First-principles data

Formula & Space group & Functional & Hole Fermi surface complexity factor (HSE06) & Smallest principal hole effective mass (HSE06) [m₀] & HSE06 hole effective mass along the heaviest direction [m₀] & Minimum same-k energy spacing between the topmost valence band and the next near the valence band maximum in HSE06 [eV] & Assured HSE06 complexity factor for holes & Assured valence-band density of states effective mass at the HSE06 level [m₀] \\
\hline
Pb4Zr3TiO12 & Pm & HSE06 & 2.1 & 0.59 & 1.38 & 0.01 & 2.1 & 1.23 \\
monoclinic Al3 In1 N4 & Cm, monoclinic & HSE06 & 3.3 & 0.61 & 34.36 & 0.16 & 2.3 & 2.42 \\
CsSb5S8 & Cm & HSE06 & 4.2 & 0.75 & 8.63 & 0.11 & 2.2 & 2.39 \\
orthorhombic SiP & Cmc21 & HSE06 & 1.7 & 0.71 & 1.78 & 0.31 & 1.7 & 1.64 \\
monoclinic S4 Sn3 & C2/m, monoclinic & HSE06 & 1.6 & 0.19 & 1.33 & 0.69 & 1.6 & 0.54 \\
alpha-silver orthovanadate & - & HSE06 & 2.4 & 0.69 & 2.87 & 0.47 & 2.4 & 2.37 \\
chalcopyrite silver aluminium telluride & - & HSE06 & 0.9 & 0.38 & 0.65 & 0.09 & 0.9 & 0.49 \\
tetragonal Be1 P4 Si2 Zn1 & I-4, tetragonal & HSE06 & 2.5 & 0.52 & 0.54 & 0.02 & 2.5 & 0.96 \\